Task: estimate the hybrid DFT (HSE06) result for SrHf(BO3)2 (R-3).
Answer: calculated direct gap Eg^dir 7.17 eV

Q: What does hybrid DFT (HSE06) give for CsAsS2 (R3m)?
A: The calculated direct gap Eg^dir is 3.22 eV.

Task: estimate the hybrid DFT (HSE06) result for LiBeBO3 (P21).
Answer: calculated direct gap Eg^dir 8.48 eV

Task: estimate the hybrid DFT (HSE06) result for Li2GaBO4 (I-4).
Answer: calculated direct gap Eg^dir 6.75 eV